Ni2Si on Si(111), with segregated Mg by r²SCAN with HSE06 band edges (remark: this method failed its lab check) => electron barrier height 0.25 eV, hole barrier height 0.87 eV
pyrochlore La2Zr2O7 (110) covered by tetragonal Hf3Si2 (100) by r²SCAN+rVV10 => minimum atom–atom distance between film and substrate 1.95 Å, interface dipole Δ 0.74 eV
TiIr/GaAs (001) Schottky contact by r²SCAN with HSE06 band edges (remark: this method failed its lab check) => electron barrier height 0.50 eV, hole barrier height 0.72 eV
rhombohedral Te4O9 (0001) covered by rhombohedral Al2O3 (0001) by r²SCAN+rVV10 => interface separation energy 1.03 J m⁻², minimum atom–atom distance between film and substrate 1.80 Å, interface dipole Δ 0.24 eV
tetragonal ZrSiS (001)/tetragonal GeO2 (100) Schottky contact by r²SCAN+rVV10 with HSE06 band edges (remark: this method failed a lab check: a barrier's change between two metals on one substrate) => electron barrier height -0.02 eV, hole barrier height 3.77 eV
Zn(0001) on MgO(001) (rock salt structure) by r²SCAN+rVV10 with HSE06 band edges => electron barrier height 3.48 eV
Rh (001) on a Sc2Si2O7 (110) substrate by r²SCAN+rVV10 (remark: this method failed a lab check: a work of adhesion's change between two substrates) => work of interfacial separation per unit area 1.28 J m⁻², effective work of adhesion min(W_sep, 2γ_metal) 1.28 J m⁻², contact angle θ 126 degrees
trigonal ThCu2P2 (10-11) covered by orthorhombic ScSi (010) by r²SCAN+rVV10 (remark: this method failed a lab check: work of separation) => interface separation energy 1.89 J m⁻²